Simulation summary

Task: estimate the r2SCAN with HSE06 band edges result for Sm on Zr's site in monoclinic ZrO2 (P21/c).
Answer: emission FWHM at 300 K for electron capture in charge state 0 0.73 eV

Task: estimate the r2SCAN with HSE06 band edges result for zinc-site cobalt in wurtzite ZnSe (P6₃mc).
Answer: FWHM at 300 K of the luminescence from hole capture by a centre of charge -1 0.24 eV

Q: What does r2SCAN with HSE06 band edges give for dysprosium-site zirconium in RbDyO₂ (R-3m) (remark: further charges may be stable)?
A: The FWHM at 300 K of the luminescence from hole capture by a centre of charge 0 is 0.62 eV.

Q: What does r2SCAN with HSE06 band edges give for zirconium-site cobalt in Y₄Zr₃O₁₂ (P-1) (crystallographic site 1a located at 0, 0, 0) (remark: further charges may be stable)?
A: The FWHM at 300 K of the luminescence from hole capture by a centre of charge -2 is 0.63 eV.

Q: What does r2SCAN with HSE06 band edges give for antisite aluminum on the nitrogen sublattice in ScAl₇N₈ (Cm) (site multiplicity 4, Wyckoff letter b, coordinates 0.03, 0.26, 0.18) (remark: further charges may be stable)?
A: The FWHM at 300 K of the luminescence from hole capture by a centre of charge +2 is 0.58 eV.

Task: estimate the DD-RSH-CAM result for vanadium-site molybdenum in Mg₂V₂O₇ (P-1) (2i site at (0.46, 0.15, 0.36)) (remark: further charges may be stable).
Answer: emission FWHM at 300 K for electron capture in charge state +1 0.86 eV

Q: What does r2SCAN with HSE06 band edges give for N on O's site in Sr2CaWO6 (P21/c) (site 4e at 0.27 0.73 0.45) (remark: further charges may be stable)?
A: The emission FWHM at 300 K for electron capture in charge state 0 is 0.75 eV.

Q: What does r2SCAN with HSE06 band edges give for antisite germanium on the lithium sublattice in Li₄GeO₄ (Cmcm) (Wyck. 8e, frac. coords [0.16, 0, 0]) (remark: further charges may be stable)?
A: The emission FWHM at 300 K for electron capture in charge state +3 is 0.72 eV.

Q: What does r2SCAN with HSE06 band edges give for calcium-site lithium in NaCaSiO₃(OH) (P2₁) (remark: further charges may be stable)?
A: The emission FWHM at 300 K for electron capture in charge state 0 is 0.81 eV.

Task: estimate the r2SCAN with HSE06 band edges result for interstitial Ge in Ge3N4 (P31c).
Answer: FWHM at 300 K of the luminescence from hole capture by a centre of charge +1 0.58 eV

Task: estimate the r2SCAN with HSE06 band edges result for dysprosium-site calcium in DyPS₄ (I4₁/acd) (crystallographic site 8a located at 0, 0.25, 0.38) (remark: further charges may be stable).
Answer: emission FWHM at 300 K for electron capture in charge state 0 0.50 eV

Q: What does r2SCAN+rVV10 with HSE06 band edges give for antisite selenium on the gallium sublattice in Ga₂TeSe₂ (I4₁md) (remark: further charges may be stable)?
A: The emission FWHM at 300 K for electron capture in charge state 0 is 0.38 eV.